Computed values

In$_2$Ga$_3$As$_4$Sb (space group No. 119), neutral gallium antisite on the indium site, 30 atoms per supercell, pure elements as reference by DFT-LDA (remark: doubtful: it includes the strain energy of another functional's geometry) => E$_{form}$ -0.14 eV